First-principles data

the second TS on the Si-N cleavage pathway for the reaction between H2F3⁻ and the silicon nitride model cluster Si(NH2)3-NHSiH3 (solvent: water) (3 further explicit waters, etchant at 1 mol/L, associative path; at this point: 2 H transfers) was studied in B3LYP-D4/C-PCM, where its Si-N distance (bond to the leaving group) equals 1.811 Å and its magnitude of the imaginary frequency equals 844 cm-1. Within B3LYP-D4/C-PCM, transition state 3 for aqueous-phase rupture of the Si–N bond by H3PO4 in a Si(NH2)3-NH2 cluster representing silicon nitride (3 further explicit waters, etchant at 1 mol/L, associative path; at this point: Si-O forms) is found to have a Si-N distance (bond to the leaving group) of 1.920 Å, a magnitude of the imaginary frequency of 181 cm-1, a Si-O distance (forming bond) of 2.395 Å and an angle between the forming bond and the bond to the leaving group of 81 degrees. Within B3LYP-D4/C-PCM, the third intermediate in the aqueous cleavage of the Si-N bond of Si(NHSiH3)F2-NHSiH3 (a cluster model of silicon nitride) by water (helped by H3PO4) (3 further explicit waters, etchant at 1 mol/L, associative path; at this point: adduct) is found to have a Si-N distance (bond to the leaving group) of 1.917 Å, a Si-O distance (new bond) of 1.628 Å and an angle between the new bond and the bond to the leaving group of 95 degrees. Within B3LYP-D4/C-PCM, the seventh transition state in the aqueous cleavage of the Si-N bond of Si(NH2)2F-NHSiH3 (a cluster model of silicon nitride) by HF (6 further explicit waters, etchant at 1 mol/L, associative path; at this point: Si-N breaks) is found to have a Si-N distance (bond to the leaving group) of 2.637 Å and a magnitude of the imaginary frequency of 122 cm-1. Within B3LYP-D4/C-PCM, the second transition state for cleavage of the Si–N bond in the SiCN cluster model Si(CH3)2(NH2)-NHSiH3 by OH⁻ in water (3 further explicit waters, etchant at 1 mol/L, associative path; at this point: Si-N breaks and H transfer) is found to have a Si-N distance (bond to the leaving group) of 2.091 Å and a magnitude of the imaginary frequency of 1102 cm-1. Within B3LYP-D4/C-PCM, the fifth transition state in the aqueous cleavage of the Si-N bond of Si(OH)-NH at a corner of the cage Si4(NH)6, whose other corners bear H (a cluster model of silicon nitride) by water (helped by H3PO4) (3 further explicit waters, etchant at 1 mol/L, associative path; at this point: Si-O breaks) (remark: the vibrations don't confirm a saddle) is found to have a Si-N distance (bond to the leaving group) of 2.022 Å and a magnitude of the imaginary frequency of 15 cm-1. Within B3LYP-D4/C-PCM, the second transition state in the aqueous cleavage of the Si-N bond of Si(NH2)3-NH2 (a cluster model of silicon nitride) by HF with H3PO4 (3 further explicit waters, etchant at 1 mol/L, its parts already together, associative path; at this point: H transfer) is found to have a Si-N distance (bond to the leaving group) of 1.972 Å and a magnitude of the imaginary frequency of 981 cm-1. the first intermediate in the aqueous cleavage of the Si-N bond of Si(NH2)3-NHBH2 (a cluster model of SiBN) by water (3 further explicit waters, in pure water, associative path; at this point: adduct) was studied in B3LYP-D4/C-PCM, where its Si-N distance (bond to the leaving group) equals 1.832 Å, its Si-O distance (new bond) equals 1.689 Å and its angle between the new bond and the bond to the leaving group equals 95 degrees.